Simulation summary

r²SCAN+rVV10 gives the band of the C-H stretch of CH3 bonded to Ga and Mo (the higher in wavenumber of 2 such; one mode per cell) at the reacting site after the step GaMe3 → GaMe2* + Me* on pristine Mo(110) (1.1 nm² cell) (remark: such values missed their lab check in r2SCAN+rVV10; the product may have lower forms) a band position (harmonic approximation) of 3031 cm^-1, an anharmonicity-corrected wavenumber (Morse model) of 2899 cm^-1 and a harmonic frequency with H replaced by D of 2209 cm^-1. HISS gives a vacancy of La in rhombohedral LaAlO3 (R-3c) (net spin 4 μB at charge +1 and 3 μB at charge 0) (remark: the spin is unsure; such values missed their lab check) a classical (Franck-Condon) emission energy for radiative electron capture at charge +1 of 4.08 eV and a vertical photoionization energy for hole emission from charge state +1 of 2.08 eV. rev-vdW-DF2 predicts that the surface reaction AlCl3* → AlCl2* + Cl* over NiAl(110) (Al/Ni termination) at an iPr-amd coverage of 1.2 per nm² (1.64 nm² cell, iPr-amd: N,N'-diisopropylacetamidinate) (remark: this method missed its lab check on clean surfaces' barriers; the barrier may be too high, as the path starts above the reactants' lowest state; the clean surface's cell may differ in width) has a transition-state energy relative to that on the clean surface, both referenced to the gas phase of 0.19 eV. r²SCAN on r²SCAN+rVV10 geometries predicts that a surface Ti atom (bonded to 5 N, and to O of the adsorbate; 0.1 Å below the adsorbate-free surface's top heavy atom; one of 3 alike) beside intact adsorbed Si(nPr)(OMe)3 on bare TiN(100) (coverage 0.56 per nm²) has a ground-state Bader charge of Ti of 1.89 e, a Ti Bader charge (core-hole state, incl. hole charge) of 1.51 e and a difference between the highest and lowest initial-state Ti 2p3/2 shifts of like atoms of 0.10 eV. r²SCAN+rVV10 gives Ba-doped polar orthorhombic HfO2 (Pca2₁) with Ba on 6.25% of cation sites and charge-compensating vacancies on 3.12% of O sites ((111) film at +2% biaxial strain, one quasi-random Hf30Ba2O62 cell) a cell volume normalized per cation site of 34.30 Å³, an average anion off-centring along the polar direction, relative to the fluorite sites of 0.217 Å and a mean in-plane stress (tensile positive) of 3.1 GPa. r²SCAN gives a V_N center in c-BN (net spin 0 μB at charge +3 and 1 μB at charge +2) (remark: one charge would lose its carrier to a band; such values missed their lab check) a Franck–Condon shift d_FC in charge state +3, from the geometry of charge state +2 of 0.86 eV, a Huang–Rhys factor for lattice relaxation after the charge-state change +2 → +3, evaluated in charge state +3 of 8.7, an effective vibrational quantum ħΩ at charge +3 along the generalized coordinate Q between charge states +3 and +2 of 91 meV, a Franck–Condon shift d_FC in charge state +2, from the geometry of charge state +3 of 0.87 eV, a Huang–Rhys factor for lattice relaxation after the charge-state change +3 → +2, evaluated in charge state +2 of 8.8 and an effective vibrational quantum ħΩ at charge +2 along the generalized coordinate Q between charge states +3 and +2 of 91 meV. r²SCAN+rVV10 predicts that an isolated slab with 6 metal-atom layers built from bulk P42/nmc HfO2 in the (001) orientation (indexed on a 3.6 × 3.6 × 5.2 Å cell, with 1 HCl taken up on each face per 25 Å² cell) (remark: not checked against measurements; the film left that phase as it relaxed, and what it became depends on the search; the bare film is only metastable) has an energy of adsorption on the initially bare film, per HCl (negative when energetically favoured) of -2.241 eV. ωB97M-V//ωB97X-D3(BJ) gives the protonolysis reaction WBr5 + (CH3)3CNH2 → W((CH3)3CNH)Br4 + HBr in the gas phase an Eckart κ(T) for the highest transition state at T = 100 °C of 1.2, an Eckart κ(T) for the highest transition state at T = 200 °C of 1.1, an Eckart κ(T) for the highest transition state at T = 300 °C of 1.1 and an Eckart κ(T) for the highest transition state at T = 400 °C of 1.1. transition-state theory with Eckart tunneling on CCSD(T)//ωB97X-D3(BJ) predicts that the exchange reaction SnHCl3(g) + BH3(g) → SnH2Cl2(g) + BH2Cl(g) (remark: not checked against measurements; overstated, as the saddle lies below the reactants; its basis overbinds saddles with such heavy atoms, so the barrier is probably too low) has a log10 of the high-pressure-limit rate constant (cm³ molecule⁻¹ s⁻¹) at 100 °C of -14.4, a log10 of the high-pressure-limit rate constant (cm³ molecule⁻¹ s⁻¹) at 200 °C of -14.2, a log10 of the high-pressure-limit rate constant (cm³ molecule⁻¹ s⁻¹) at 300 °C of -14.0 and a log10 of the high-pressure-limit rate constant (cm³ molecule⁻¹ s⁻¹) at 400 °C of -13.8. ωB97M-V/SMD//B3LYP-D4 gives the aqueous cleavage of the Si-Si bond of SiH(SiH3)(OH)-SiH3 (a cluster model of silicon) by F⁻ with NH4⁺ (3 further explicit waters, etchant at 1 mol/L, its parts already together, associative path) (remark: this method missed its lab check) a Gibbs free energy of association of the separated reactants into the reactant complex at 25 °C of 17.5 kJ mol⁻¹, a relative Gibbs energy of TS1 (Si-F formation, 25 °C, separated reactants taken as zero) of 38.1 kJ mol⁻¹, a Gibbs energy change from the separated reactants to the first intermediate (adduct) at 25 °C of 26.9 kJ mol⁻¹, a Gibbs free energy of TS2 (Si–Si bond cleavage) relative to the separated reactants at 25 °C of 59.5 kJ mol⁻¹, a free energy of intermediate 2, with the bond cleaved and a new group on the centre, relative to the isolated reactants at 25 °C of 47.8 kJ mol⁻¹ and a Gibbs energy ΔG of transition state 3 (hydrogen transfer step) with respect to infinitely separated reactants at 25 °C of 47.8 kJ mol⁻¹. PBE0-D3(BJ) on r²SCAN+rVV10 geometries gives the reaction Ga-O + H2 → Ga-H + H-O of one molecule with one Ga-O bond in Ga2O3 glass (at one 1.78 Å bond picked for a low transition state and for a low product, with the attacked Ga bonded to 4 O, and the leaving O to 2 Ga at an angle of 140° to the bond) (remark: not checked against measurements; a learned potential made the glass; the search is unsure in glasses with a metal) an E(pre-reaction complex) − E(empty glass) − E(free molecule) of 0.20 eV. r²SCAN on PBEsol geometries gives anti-site disordering in Al2La (Fd-3m, No. 227) (long-range order parameter 0.01, where 1 is ordered and 0 random) (remark: the lattice partly rebuilt itself on relaxing; a cell changed shape, which a film might not allow; not fully relaxed) a rough proportion of the projected density of states (PDOS) at the Fermi energy due to lanthanum of 76 % and a rough proportion of the projected density of states (PDOS) at the Fermi energy due to aluminum of 24 %. PBE0-D3(BJ)//ωB97X-D3(BJ) predicts that the exchange reaction PtCl2(CO)2(g) + Al(C2H5)3(g) → Pt(C2H5)Cl(CO)2(g) + Al(C2H5)2Cl(g) (remark: not checked against measurements) has an enthalpy of reaction at 298 K of -120.6 kJ mol⁻¹. RPBE + transition-state theory with a kT/h prefactor gives a non-defective Si-N bond near the interface of a nitrided SiO2 layer on Si(001) (1.5 Å into the amorphous SiO2 from interface 1, total charge 0, reaction: Si-N + HCl → Si-Cl + H-N) (remark: one path at one site in one model; may include a change elsewhere in the stack; not checked against measurements) a log10 of the ZPE-corrected forward rate constant in s⁻¹ at 125 °C of -21.2, a log10 of the ZPE-corrected forward rate constant in s⁻¹ at 400 °C of -7.0, a decadic logarithm of the ZPVE-corrected rate constant of the reverse reaction in s⁻¹ at 125 °C of -11.5 and a decadic logarithm of the ZPVE-corrected rate constant of the reverse reaction in s⁻¹ at 400 °C of -1.3. HISS predicts that interstitial H in amorphous In-Ga-Zn-O with an In:Ga:Zn atomic ratio of 2:1:2 (161-atom sample no. 5, Fermi level at the conduction band minimum, against ½H2) (remark: a learned potential made the glass; the activation energy is too high, to judge by measurements) has a sum of the lowest formation energy and the long-range migration barrier, charge +1 of 0.48 eV. RPBE predicts that diffusion of the Ir self-interstitial along the coincidence interface of IrAl(110) with Ta-terminated WC-type TaN(0001) (matched at 9:16 surface cells, rotated by 5.9°, TaN strained by -0.4% and -4.2%) (remark: the same calculation in r2SCAN missed its lab check; an idealized interface; a path might leave an antisite behind; may depend on the cell's width) has a migration barrier in the easiest direction minus the bulk's, plus the segregation energy of -2.05 eV. LDA predicts that rock-salt SrO with 4 Be for Sr in 16 formula units (one quasi-random cell, stress-free) (remark: not checked against measurements) has an E − [0.75 E(rs-SrO) + 0.25 E(wz-BeO)] of 290.6 meV per formula unit. r²SCAN+rVV10 predicts that the etch step PF3(g) → F (on 2 Mo) + PF2 (near the surface, with no covalent bond to it) (PF3 breaking its P-F bond) on ML MoS2 with 1/16 of its upper-layer S sites vacant (1.40 nm² cell) has a change in outward dipole moment per cell from the initial surface to the transition state of 0.22 e Å and an outward dipole moment of the cell with the products adsorbed, relative to the unreacted surface of 0.05 e Å. r²SCAN+rVV10 gives the band of the scissor of NH2 bonded to Si (the lower in wavenumber of 2 such; one mode per cell) at the reacting site after the step N-H* + Hf(NMe2)4 → N-Hf(NMe2)3* + HNMe2 on β-Si3N4(10-10) with 4.5 NH2/nm² and 4.5 NH/nm² (1.3 nm² cell) (remark: not checked against measurements; the product may have lower forms) a per-cell infrared absorption intensity for light polarized normal to the surface of 15 km/mol. r²SCAN gives polar orthorhombic (Pca21) Hf0.5Zr0.5O2 with Be on 3.12% of the cation sites and compensating vacancies on 1.56% of the O sites (clamped to the polar phase's (001) plane at 0% biaxial strain, in its own lowest orientation, one quasi-random Zr16Hf15BeO63 cell) (remark: not checked against measurements) a smallest pseudocubic lattice constant of 5.049 Å, an intermediate pseudocubic lattice parameter of 5.096 Å and a longest pseudocubic lattice constant of 5.261 Å. PBEsol predicts that the band of the skeletal bend at CH bonded to two C and Ir (the 4th highest in wavenumber of 4 such; 2 modes per cell) at the reacting site after the step RuCp2 → Ru(C5H5)* + C5H5* on p(2×2)-O on Ir(111) at a quarter monolayer in fcc hollows (1.0 nm² cell) (remark: not checked against measurements; the product may have lower forms) has a per-cell infrared absorption intensity for light polarized normal to the surface of 0.0 km/mol. LAK on r²SCAN geometries predicts that an O atom (bonded to 2 Ga and 2 Zn at 1.93 to 2.16 Å) in amorphous In-Ga-Zn-O (In:Ga:Zn = 1:2:1) (defect-free, quenched sample 5) (remark: such values missed their lab check; a learned potential made the glass) has a ¹⁷O NMR quadrupolar coupling parameter C_Q of -1.18 MHz. HSE06 predicts that a Ni_Ti center in rutile (TiO2) (charge -1, spin 1/2, about C2h symmetry, nucleus: Ni with 6 O at 1.91 to 2.05 Å, part of the defect and with the most spin) (remark: transition-metal guests' couplings missed their lab check; much of the isotropic part may be the PAW potential's error; the orbital term is left out, and may be large) has a smallest-magnitude principal value of the ⁶¹Ni hyperfine tensor of -96.1 MHz, a principal component of A(⁶¹Ni) with the second-largest absolute value of 106 MHz, a largest-magnitude eigenvalue of the nickel-61 hyperfine coupling tensor of 133 MHz and a core-electron contribution to the isotropic hyperfine constant A_iso of nickel-61 of 96.7 MHz. DD-PBE0 on HSE06 geometries gives Tc on Mg's site in MgO (Fm-3m) (charge +3, spin 1, about D4h symmetry) a total spin-up minus spin-down population of the Mg atoms of 0.01 electrons, a total spin-up minus spin-down population of the O atoms of 0.41 electrons and a total spin-up minus spin-down population of the Tc atoms of 1.58 electrons. rev-vdW-DF2 on r²SCAN+rVV10 geometries gives the reaction W-O + H2O → W-OH + H-O of one molecule with one W-O bond in amorphous WO3 (lowest found in a search over such bonds) (remark: the same calculation in r2SCAN+rVV10 missed its lab check on reaction energies; a learned potential made the glass; its cells are open ones, with large voids; the search is unsure in glasses with a metal) an energy of reaction from the separated gas molecule and glass, negative when energetically favored of -1.23 eV. LAK on r²SCAN geometries gives an O atom (bonded to 2 Ga and 1 Zn; 3.30 Å from the defect) at an O vacancy with one H 4.2 Å away (charge -1; as H on metal; the missing O was bonded to 2 In, 1 Ga and 1 Zn; the metals nearest to the vacant site are In at 1.6 Å, In at 2.0 Å, Zn at 2.2 Å, Ga at 3.3 Å and Ga at 3.4 Å) in InGaZnO4 in the amorphous phase (remark: such values missed their lab check; a learned potential made the glass; metals trap two of the electrons, and in HSE06 such forms are almost never as stable as charge +1) a ¹⁷O NMR quadrupolar coupling parameter C_Q of 5.16 MHz. r²SCAN gives polar orthorhombic (Pca21) HfO2 with Si on 3.12% of the cation sites and Ti on 3.12% of the cation sites (stress-free, one quasi-random Hf30SiTiO64 cell, uniform polarization reversal through the tetragonal structure) (remark: not checked against measurements; the tetragonal structure is distorted) a polarization reversal barrier of 45.7 meV per formula unit, an energy offset of the reversed-polarization state from the starting state, without dopant migration of 7.2 meV per formula unit and a half the switched polarization along c of 46.8 μC/cm². HISS predicts that C_O near the a-SiO2/a-InGaZnO4 interface (6.7 Å into the amorphous InGaZnO4 from interface 2) (remark: one site in one model; the glass itself may hold the carrier; includes a wider rearrangement of the stack; an unsure charge correction; its depth differs with its charge; the same calculation in HSE06 missed its lab check) has a +6/+4 trap level above the valence band edge of amorphous InGaZnO4 of 3.15 eV. ωB97M(2) with measured sublimation enthalpies gives the reaction Cu(dmap)2(g) + 2 Al(C2H5)3(g) → Cu(s) + 2 Al(C2H5)2(dmap)(g) + 2 C2H4(g) + H2(g) (dmap: 1-dimethylamino-2-propoxide) (remark: the same calculation in ωB97M-V missed its lab check) a 298 K reaction enthalpy of -3.19 eV. r²SCAN ΔSCF on r²SCAN+rVV10 geometries gives a Cl atom (in ClH2Si; bonded to Si) of reacted SiH2Cl2 (split into ClFH2Si (with F from the slab, with no bond to the surface) and Cl (on Zn)) on wurtzite ZnO(10-10) face after fluorination to 11.9 F atoms per nm² (coverage 0.75 per nm²) (remark: its lab check passed, but had no case like this; the surface is metastable, as it has a lower form; other products may be lower) an E_B(Cl 2p3/2) (adsorbate-free surface E_vac = 0, calibrated to one experimental line) of 206.23 eV. HSE06 predicts that Ca on Y's site next to Hf on Y's site in cubic Y2O3 (Ia-3) (in its lowest form at each charge) (remark: the supercell may bias an open shell's anisotropy; not checked against measurements) has a CTL (+1/0) referenced to the valence band edge, cell volume changed hydrostatically by -1.5% of 0.383 eV, a CTL (+1/0) referenced to the valence band edge, cell volume changed hydrostatically by +1.5% of 0.419 eV, an E_v-referenced +1/0 charge-state transition energy at -2% biaxial strain in the (001) plane, most favourable orientation of 0.373 eV, an E_v-referenced +1/0 charge-state transition energy at +2% biaxial strain in the (001) plane, most favourable orientation of 0.431 eV, a (+1/0) charge transition level above the VBM at -1% strain under uniaxial stress along [110], most favorable defect orientation of 0.402 eV and a (+1/0) charge transition level above the VBM at +1% strain under uniaxial stress along [110], most favorable defect orientation of 0.399 eV. r²SCAN predicts that polar orthorhombic HfO2 whose cation sites are 12.5% Gd and 6.25% Si, with 3.12% of the O sites vacant to compensate (stress-free, one quasi-random Hf26Gd4Si2O62 cell, uniform polarization reversal with oxygen crossing the cation planes, through Pbcm) (remark: not checked against measurements; the polar phase is strongly distorted) has a polarization reversal barrier of 207.8 meV per formula unit, an energy offset of the reversed-polarization state from the starting state, without dopant migration of 33.8 meV per formula unit and a half the switched polarization along c of 78.1 μC/cm².